First-principles data

[TASK] near-interface H interstitial in HfO2/Ge(001), 0.1 Å into the Ge from interface 2, the lower (001) face of Ge against HfO2, bonded to 1 O at charge +1, bonded to 1 O at charge -1 (remark: one site in one model; a metastable level in HSE06; includes a wider rearrangement of the stack; the H stays a proton, with its electrons on the stack's own atoms; the same calculation in HSE06 missed its lab check): E(0/-1) − E_V, with E_V of Ge = 0.44 eV
[HSE06] Ge dangling bond back-bonded to three O atoms near the GeO2/Ge(111) interface, within non-crystalline GeO2, 5.9 Å from interface no. 2 (remark: one site in one model; its depth differs with its charge; this method missed its lab check): E(+1/0) − E_V, with E_V of Ge = 0.42 eV